We ran transition-state theory on HSE06-D3(BJ)//r²SCAN+rVV10 on the reaction Si2H5* + H* → SiH2* + SiH4(g) (elimination from an adsorbed fragment; the group's SiH3 leaves with the other site's H) at two bonded surface atoms (Ge-Si2H5 and Ge-H) on otherwise H-terminated Ge(110) (1.36 nm² surface cell) (remark: not checked against measurements) and found that its log10 of the rate constant of crossing the barrier in s⁻¹ (300 °C) is -5.7, its log10 of the rate constant of crossing the barrier in s⁻¹ (400 °C) is -2.8 and its log10 of the rate constant of crossing the barrier in s⁻¹ (500 °C) is -0.7.
We ran rev-vdW-DF2 on CH3CH2O adsorbed on (110)-oriented Mo precovered with ethylbenzene at 1.7 × 10¹⁴ molecules/cm² (1.75 nm² cell, PhEt: ethylbenzene) (remark: the search may have missed a lower arrangement of the layer) and found that its net Bader charge on the adsorbate is -0.66 e, its work function change on adsorption is -0.13 eV and its highest harmonic wavenumber of the adsorbate is 3004 cm-1.
When hafnium–oxygen bond rupture by the combined action of HF and H3O⁺ in water for the Hf(OSiH3)2(OH)–OSiH3 cluster representing hafnium silicate (3 additional explicit water molecules, 1 M preassociated etchant, incoming ligand binds to the metal first) is calculated with PBE0-D3(BJ)/SMD//B3LYP-D4 (remark: this method missed its lab check; the change with temperature is unreliable; the metal has fewer neighbors than in many solids, so may react far more easily than its film; the metal may hold too few waters; ωB97M-V's barriers on metals are below measured ones; forms with a further bridge, which can be much lower, were left out), the log10 of the Eyring rate per bond in s⁻¹ (80 °C, 1 mol/L of preassociated etchant) is 7.2.
When a Mg_Zn center in ZnTe (neutral charge state, defect density 1×10²⁰ cm⁻³) is calculated with HSE06 (partly with r²SCAN force constants) + T-matrix and Boltzmann transport (remark: the same calculation in r2SCAN missed its lab check; the change in the bonds probably reaches beyond the atoms calculated), the lattice thermal conductivity at 300 K (with only the defect's mass change) is 17.0 W/(m K) and the lattice thermal conductivity at 300 K (with only the defect's force-constant change) is 16.4 W/(m K).
We ran r²SCAN on AlAs (F-43m) with Se on 1.56% of the As sites (3.4×10²⁰ cm⁻³) (periodic array of neutral dopants, at the undoped r2SCAN lattice, site symmetry -43m) (remark: not checked against measurements) and found that its mean nearest-neighbor distance of Se is 2.559 Å, its displacement of Se from the lattice site is 0.00 Å and its mean nearest-neighbor distance of the replaced atom in the undoped host is 2.459 Å.
We ran HSE06 on the La_Hf-Ta_Hf complex in ZrHfO4 in No. 7 (chemically ordered alloy, most stable configuration at every charge state) (remark: the spin is unsure; the supercell may bias an open shell's anisotropy; its two charges lie on unlike sites or axes; not checked against measurements) and found that its transition level above the valence band top at a hydrostatic volume change of -1.5% (-1/-2) is 5.190 eV, its transition level above the valence band top at a hydrostatic volume change of +1.5% (-1/-2) is 5.158 eV, its transition level above the valence band top at -2% biaxial strain in the (001) plane (-1/-2) is 5.036 eV, its transition level above the valence band top at +2% biaxial strain in the (001) plane (-1/-2) is 5.200 eV, its transition level above the valence band top at -1% strain under uniaxial stress along [100] (-1/-2) is 5.170 eV and its transition level above the valence band top at +1% strain under uniaxial stress along [100] (-1/-2) is 5.179 eV.
We ran HSE06 on an Al vacancy near the interface of pseudomorphic Al0.25Ga0.75N on GaN(0001) (1.6 Å into the Al0.25Ga0.75N from interface 1, the Ga face, (0001), of GaN against Al0.25Ga0.75N, at a site bonded to 4 N, Fermi level at the VBM of GaN, against fcc Al) (remark: one site in one model; the defect moves or rebonds away from this site; a hybrid's energy for a metal is a doubtful reference; not checked against measurements) and found that its formation energy (charge +4) is 7.00 eV, its formation energy (charge +3) is 7.03 eV and its formation energy (charge +2) is 7.99 eV.
When gaseous Cu(acac)(thf) (name: (acetylacetonato)(tetrahydrofuran)copper) is calculated with r²SCAN-D4//ωB97X-D3(BJ) (remark: not checked against measurements; the ion is at best metastable; a dipole-bound anion wouldn't show in this basis), the adiabatic electron affinity (the anion is in loosely held pieces) is -0.11 eV.
We ran CCSD(T)//ωB97X-D3(BJ) on the bimolecular gas-phase abstraction step GeH3 + InCl3 → GeH3Cl + InCl2 and found that its reaction enthalpy at 298 K is -44.1 kJ/mol.
When the reaction B-N-H* + AlMe3 → B-N-AlMe2* + CH4 (next cycle's ligand exchange; following N-H* + BCl3 → N-BCl2* + HCl and then N-BCl2* + NH3 → N-BCl(NH2)* + HCl and then N-BCl(NH2)* + NH3 → N-B(NH2)2* + HCl; the grafted B is bonded to one NH of the surface) on β-Si3N4(0001) terminated with 6.0 NH2 and 6.0 NH groups per nm² (1.50 nm² supercell) is calculated with transition-state theory on rev-vdW-DF2//r²SCAN+rVV10 (remark: r2SCAN+rVV10 missed its lab check on barriers), the log10 of the rate constant of crossing the barrier in s⁻¹ (from the adsorbed state, 400 °C) is 5.0.
We ran r²SCAN on HSE06 geometries on Ag on Al's site in α-Al2O3 in R-3c (charge -1, spin 1/2, about C1 symmetry, nucleus: O with 3 Al at 1.79 to 1.92 Å and 1 Ag at 2.31 Å, 2.31 Å from the atom with the most spin) and found that its quadrupole coupling eQVzz/h of ¹⁷O is 2.70 MHz and its net spin on the atom (in its Voronoi cell) is 0.020 electrons.
When an O atom (bonded to 2 Ga and 1 Zn; 2.72 Å from the defect) at interstitial H (charge +1; as a hydroxyl; nearest metals Ga at 2.4 Å, Zn at 2.4 Å, Ga at 2.6 Å, Ga at 3.1 Å and Ga at 3.3 Å) in gallium zinc oxide (amorphous, 2 Ga per 1 Zn) is calculated with r²SCAN (remark: such values missed their lab check; a learned potential made the glass), the quadrupole coupling C_Q of ¹⁷O is 5.35 MHz and the field-gradient asymmetry η is 0.45.
When the gas-phase dissociation MgCl(NiPr2)⁺ → MgCl + NiPr2⁺ (rearranged) is calculated with ωB97M-V//ωB97X-D3(BJ) (remark: not checked against measurements), the dissociation energy at 0 K is 0.42 eV.
We ran PBE0-D3(BJ)//ωB97X-D3(BJ) on the gas-phase oxidative addition Ru(cod)(CO)2 + CH3CH2I → Ru(C2H5)(cod)I(CO)2 (cod: 1,5-cyclooctadiene) (remark: the same calculation in ωB97M-V missed its lab check on activation energies; backside and radical paths weren't searched) and found that its activation enthalpy at 298 K (from separated reactants, singlet path) is 57.7 kJ/mol.
We ran r²SCAN+rVV10//rev-vdW-DF2 on H2O adsorbed on Rh(111) precovered with 2.5 Me-amd per nm² (1.57 nm² cell, Me-amd: N,N'-dimethylacetamidinate) (remark: the same calculation in rev-vdW-DF2 missed its lab check on clean surfaces; the slab's lower magnetic state isn't used) and found that its adsorption energy (negative if bound) is -0.64 eV.
When a Ge_Al center in cubic Al3GaP4 in No. 215 (ordered alloy) is calculated with DD-RSH-CAM (remark: this method missed its lab check), the highest stable charge is 1 e and the lowest stable charge is 0.00 e.
We ran r²SCAN on an O atom (bonded to 3 Ga; 3.18 Å from the defect) at an O vacancy (charge 0; the missing O was bonded to 3 Ga; nearest metals Ga at 1.5 Å, Ga at 1.6 Å, Ga at 2.1 Å, Ga at 3.2 Å and Ga at 3.4 Å) in amorphous Ga2O3 (remark: not checked against measurements; a learned potential made the glass; with the core hole its sign may differ) and found that its initial-state O 1s binding-energy shift (relative to its element's mean in the defect-free film) is 0.30 eV and its initial-state O 1s binding-energy shift (relative to the same atom without the defect) is -0.17 eV.
We ran r²SCAN+rVV10 on the etch step (*Si)2(*SiI)SiI + H2O(g) → (*Si)2SiI(OH) + *SiHI (H2O breaking the Si-Si dimer bond) on dimerized Si(100)-(2×1) with one terminal Si-I bond per dimer atom (1.18 nm² surface cell) (remark: includes the strain of a crowded layer) and found that its length of the new Si-O bond in the product is 1.65 Å and its length of the new Si-H bond in the product is 1.51 Å.
When AlCpCl adsorbed on Al/Ru-terminated RuAl(110) is calculated with rev-vdW-DF2 (remark: an adsorbate's ring lies on the surface, and has nearly left its metal; some starts fell apart, so it may be short-lived), the Al-Cl bond length within the adsorbate is 2.14 Å.
When a Ga atom (neighbours O at 1.89, 1.89, 1.91, 2.00 and 2.07 Å; nearest metal Ga at 3.08 Å; 2.56 Å from the defect) at interstitial H (charge +1; as a hydroxyl; nearest metals Ga at 2.3 Å, Ga at 2.5 Å, Ga at 2.6 Å, In at 2.8 Å and In at 2.9 Å) in amorphous In-Ga oxide (In:Ga = 1:2) is calculated with LAK ΔSCF on r²SCAN geometries (remark: not checked against measurements; a learned potential made the glass; without the cell's charged background, about 0.2 eV higher per unit of positive charge), the core-level Ga 2p binding-energy shift (relative to its element's mean in the defect-free film) is 0.25 eV.
When the gas-phase ligand exchange Ti(N(CH3)2)4 + SiH(CH3)3 → TiH(N(CH3)2)3 + Si(CH3)3(N(CH3)2) is calculated with PW6B95-D3(BJ)//ωB97X-D3(BJ) (remark: not checked against measurements), the reaction enthalpy at 298 K is 40.8 kJ/mol.
When a N_O center in ferroelectric orthorhombic HfO2 (O sublattice position coordinated by 4 Hf atoms, mean separation 2.18 Å, total spin magnetization 0 μB (charge state +5), 1 μB (charge state +4), metastable state of the +5 defect) is calculated with HSE06 (remark: it has rearranged away from the named sites; one charge is never the lowest (negative U); an unsure charge correction; a lower structure may be missing; such barriers missed their lab check, and real ones can be far lower), the classical capture barrier from the configuration-coordinate curves (hole capture at charge +4) is 0.24 eV and the Marcus capture barrier (hole capture at charge +4) is 0.23 eV.
When Sc on Si's site next to a vacancy of Si in 4H-SiC in P63mc (on the hexagonal site of Si and the quasi-cubic site of Si, net spin 3 μB at charge -2 and 2 μB at charge -3) is calculated with HSE06 + one-dimensional multiphonon theory (remark: the same atoms are lower as another defect; the spin is unsure; the pair isn't bound at some charges; from an extrapolated curve; other routes probably dominate; such values missed their lab check badly, and real capture can be far faster), the direct multiphonon capture cross-section at 300 K (electron capture at charge -2) is 4.1e-21 cm², the direct multiphonon capture cross-section at 150 K (electron capture at charge -2) is 3.5e-22 cm², the direct multiphonon capture cross-section at 450 K (electron capture at charge -2) is 1.2e-20 cm², the direct multiphonon capture coefficient at 300 K (electron capture at charge -2) is 8.1e-14 cm³/s and the activation energy of the capture cross-section near 300 K (electron capture at charge -2) is 0.08 eV.
We ran PBEsol ΔSCF on HSE06 geometries on an O atom (bonded to 2 Si at 1.64 to 1.68 Å with an angle of 135°; 3.0 Å from the defect's centre; 0.4 Å into the Si from the interface) at a Si vacancy (charge -1; spin moment 1 μB; 2.1 Å into the Si from the interface) in a stack of SiO2/Si(001) under 1.5% biaxial compressive strain (remark: atoms' shifts narrowly missed their lab check; one small model of the interface; includes this model's interface dipole) and found that its initial-state part of the O 1s shift (relative to the mean line inside the amorphous SiO2 without the defect) is -0.46 eV and its final-state (screening) part of the O 1s shift (relative to the mean line inside the amorphous SiO2 without the defect) is -1.64 eV.
When the gas-phase ligand exchange between Sc(N(CH3)2)3 and Si2H6 yielding Sc(N(CH3)2)2(SiH3) and SiH3N(CH3)2 is calculated with ωB97X-D3(BJ), the Sc-Si distance (new bond in the first product) is 2.76 Å, the Sc-Si Mayer bond order (new bond in the first product) is 0.84, the Hirshfeld charge on the Sc in the first product is 0.63 e, the Si-N distance (new bond in the second product) is 1.72 Å, the Si-N Mayer bond order (new bond in the second product) is 1.11 and the Hirshfeld charge on the Si in the second product is 0.34 e.
When an O atom (bonded to 2 Ga and 1 Zn at 1.87 to 2.04 Å) in gallium zinc oxide (amorphous, 1 Ga per 2 Zn) (defect-free quenched configuration #3) is calculated with r²SCAN with semicore states (remark: such values missed their lab check; a learned potential made the glass), the quadrupole coupling C_Q of ¹⁷O is 4.58 MHz.
We ran ωB97M-V//r²SCAN+rVV10 on the etch reaction BaF2(s) + 2 HCl(g) → BaCl2(g) + 2 HF(g) of bulk BaF2 in Fm-3m (remark: only r2SCAN+rVV10 has a lab check's verdict) and found that its overall reaction energy per atom removed is 3.60 eV.
When the Rh(111)/w-Al0.86B0.14N(0001)/Rh(111) capacitor in short circuit (8-cation-layer monodomain film, zigzag-chain ordering of the minority cation, abrupt interfaces, face-centered cubic rhodium strained to match) is calculated with r²SCAN+rVV10 (remark: not checked against measurements), the out-of-plane electric field in the film (negative if it opposes the polarization) is -5.3 MV/cm.
When Sn-substituted AlP (F-43m, Al-site dopant fraction 6.25%, dopant concentration 1.5×10²¹ cm⁻³) (non-SOC calculation, ordered array of neutral impurities, host at its undoped r2SCAN lattice constants) is calculated with r²SCAN (remark: not checked against measurements), the Fermi level above the conduction band edge (undoped host with as many electrons in jellium) is 0.521 eV.
When an H atom (neighbours Zn at 1.57 Å (which has 3 O), Zn at 1.73 Å (4 O); nearest O at 2.55 and 2.67 Å) at an O vacancy holding one H (charge -1; as H on metal; the missing O was bonded to 1 Ga and 2 Zn; nearest metals Zn at 1.5 Å, Zn at 2.1 Å, Ga at 2.7 Å, Ga at 2.9 Å and Ga at 3.4 Å) in gallium zinc oxide (amorphous, 1 Ga per 1 Zn) is calculated with r²SCAN (remark: such values missed their lab check, which had only other elements; a learned potential made the glass; metals trap two of the electrons), the quadrupole coupling C_Q of ²H is 0.082 MHz and the field-gradient asymmetry η is 0.27.
We ran r²SCAN on B on Al's site next to Zr on Al's site in wurtzite AlN in P63mc (charge -1, Cs symmetry) and found that its bond length B-N (the shortest at the defect) is 1.442 Å and its net spin moment is 2 μB.
When a Zr atom (in C4H13N2OZr; bonded to 2 N and O, and to 3 O of the surface) of the adsorbed product of the step O-Zr(NMe2)3* + H2O → O-Zr(NMe2)2(OH)* + HNMe2 (earlier: Zr(NMe2)4 binds at O-H and loses NMe2 as HNMe2) on hydroxylated hexagonal La2O3(0001) (10.0 OH/nm²) (surface concentration Γ = 0.83 nm⁻²) is calculated with PBEsol ΔSCF on r²SCAN+rVV10 geometries (remark: its lab check passed, but had no case like this; one of several forms of this termination; the surface is metastable, as it has a lower form; its calibration, in a metal, may not carry over; the product may have lower forms; a little less sure, as it converged slowly; less sure for a transition metal in a compound), the core-level Zr 3d5/2 binding energy (from the vacuum level of the adsorbate-free surface, calibrated to one measured line) is 183.84 eV.